Computed values

- potassium aluminum molybdate (P-3m1, No. 164): DFT-r2SCAN energy of formation -2.5 eV/atom